Q: What does r2SCAN+rVV10 give for the (010) surface of Ag2SiSe3 in P21/c (3.4 Å film)?
A: The ionization potential is 5.65 eV.